DFT results

La₆IrSe₅ [C2/m, No. 12], 193Ir nuclear gamma resonance (NGR) spectrum / r2SCAN+rVV10 / Ir Mössbauer shift δ (w.r.t. Ir metal) 3.52 mm/s
Ir₂Pd₃ [R3̄m, No. 166], 193Ir nuclear gamma resonance (NGR) spectrum / r2SCAN meta-GGA / Ir Mössbauer shift δ (w.r.t. Ir metal) 0.12 mm/s
IrTe2S6 [C2/m], 193Ir Mössbauer spectrum / r2SCAN+rVV10 / Ir Mössbauer shift δ (w.r.t. Ir metal) -0.54 mm/s
Ca₂IrO₄ [I4₁/acd, No. 142], 193Ir nuclear gamma resonance (NGR) spectrum / r2SCAN meta-GGA / Ir Mössbauer shift δ (w.r.t. Ir metal) -0.98 mm/s